Computed values

An In atom (bonded to 5 O; 3.06 Å from the defect) at interstitial H (charge -1; as H on metal; nearest metals In at 1.9 Å, In at 1.9 Å, In at 3.1 Å, Zn at 3.1 Å and Zn at 3.2 Å) in a-InZnO (In:Zn = 1:2) was studied in LAK on r²SCAN geometries (remark: such values missed their lab check, which had only other elements; a learned potential made the glass; usually not the lowest form at this charge), where its ¹¹⁵In quadrupolar coupling constant C_Q equals -289 MHz.

An In atom (bonded to 5 O; to 6 O without the defect; 2.36 Å from the defect) at an O vacancy holding two H (charge +2; as one H on metal and a hydroxyl; the missing O was bonded to 3 In and 1 Ga; nearest metals In at 2.1 Å, In at 2.2 Å, Ga at 2.3 Å, In at 2.4 Å and Ga at 3.4 Å) in amorphous InGaZnO4 was studied in LAK on r²SCAN geometries (remark: such values missed their lab check, which had only other elements; a learned potential made the glass), where its ¹¹⁵In quadrupolar coupling constant C_Q equals -119 MHz.

Within HSE06 on r²SCAN geometries, an In atom (bonded to 5 O; 3.59 Å from the defect) at an O vacancy (charge +2; the missing O was bonded to 4 In; nearest metals In at 1.8 Å, In at 2.3 Å, In at 2.7 Å, In at 2.7 Å and In at 3.4 Å) in amorphous In-Zn oxide (In:Zn = 1:1) (remark: such values missed their lab check, which had only other elements; a learned potential made the glass; the structure isn't a minimum in HSE06; includes a lasting rearrangement of the glass) is found to have a ¹¹⁵In quadrupolar coupling constant C_Q of 197 MHz.

Within HSE06 on r²SCAN geometries, an In atom (bonded to 6 O; 3.63 Å from the defect) at interstitial H (charge +1; as a hydroxyl; nearest metals In at 2.6 Å, In at 2.6 Å, In at 2.7 Å, In at 3.2 Å and In at 3.5 Å) in amorphous phase of In-Ga-Zn-O with 4:1:1 cation stoichiometry (remark: such values missed their lab check, which had only other elements; a learned potential made the glass; the structure isn't a minimum in HSE06) is found to have a ¹¹⁵In quadrupolar coupling constant C_Q of 168 MHz.

An In atom (bonded to 6 O at 2.05 to 2.40 Å) in In2O3 with an amorphous structure (defect-free, melt-quenched sample 1) was studied in r²SCAN with semicore states (remark: such values missed their lab check, which had only other elements; a learned potential made the glass), where its ¹¹⁵In quadrupolar coupling constant C_Q equals -184 MHz.

Within r2SCAN meta-GGA, an In atom (bonded to 5 O; 3.58 Å from the defect) at an O vacancy (charge +2; the missing O was bonded to 1 Ga and 2 Zn; nearest metals Zn at 2.0 Å, Ga at 2.1 Å, Zn at 2.3 Å, In at 3.5 Å and Ga at 3.6 Å) in amorphous phase of In-Ga-Zn-O with 4:2:3 cation stoichiometry (remark: such values missed their lab check, which had only other elements; a learned potential made the glass) is found to have a ¹¹⁵In quadrupolar coupling constant C_Q of 236 MHz and an asymmetry parameter η of the electric field gradient tensor of 0.86.

An In atom (bonded to 6 O; 3.46 Å from the defect) at interstitial H (charge +1; as a hydroxyl; nearest metals Zn at 2.5 Å, Zn at 2.5 Å, Zn at 2.5 Å, Ga at 3.2 Å and Ga at 3.2 Å) in amorphous phase of In-Ga-Zn-O with 1:2:1 cation stoichiometry was studied in HSE06 on r²SCAN geometries (remark: such values missed their lab check, which had only other elements; a learned potential made the glass), where its ¹¹⁵In quadrupolar coupling constant C_Q equals -218 MHz.

An In atom (bonded to 5 O; 2.88 Å from the defect) at interstitial H (charge +1; as a hydroxyl; nearest metals In at 2.5 Å, In at 2.6 Å, In at 2.7 Å, In at 2.9 Å and In at 3.1 Å) in amorphous phase of In-Ga-Zn-O with 10:1:1 cation stoichiometry was studied in HSE06 on r²SCAN geometries (remark: such values missed their lab check, which had only other elements; a learned potential made the glass; includes a lasting rearrangement of the glass; the sign means little, as η is near 1), where its ¹¹⁵In quadrupolar coupling constant C_Q equals 138 MHz.